DFT results

r2SCAN predicts that HfNiGe (P6_3mc, #186) has an average DOS within approximately ±0.2 eV of the Fermi level of 0.226 states/eV per atom.
MS-PBEl predicts that a neutral tantalum antisite on the molybdenum site (next to 4 Mo and 4 Ta) in Ta2Mo3 (R-3m, #166) (calculated in a cell of 35 atoms) has an average DOS within approximately ±0.4 eV of the Fermi level of 0.518 states/eV per atom.
HSE06 predicts that RbMgCrBr6 (P312, #149) has a unit cell dimension a of 6.745 Å, a length of lattice vector c of 7.791 Å, a mass density of 3.468 g cm⁻³, a nearest-neighbor distance averaged over all atoms of 2.644 Å and a shortest nearest-neighbor distance of 2.522 Å.
SevenNet-l3i5 (machine-learned potential) gives Sc3Pt2Ag3 (P-62m, #189) a volume of 19.6 Å3/atom.